LiLa2VO6 in P-1, at 300 K / DFT (r2SCAN) / median velocity of phonons carrying heat along the worst-conducting direction: 2.0 km/s / κ-weighted median phonon lifetime for transport along the least conductive direction: 11 ps